[DFT-r2SCAN] CaSn3 on Si(001): interface energy = 0.53 J/m²
[DFT-r2SCAN] Hf2Ga/AlGaSb2 (110) Schottky junction: interface energy = 0.66 J/m²
[DFT-r2SCAN] Mo5Si3 on 3C-SiC(110): interface energy = 2.90 J/m²
[DFT-r2SCAN] ScPd3/ZnTe (001) Schottky junction: interface energy = 0.64 J/m²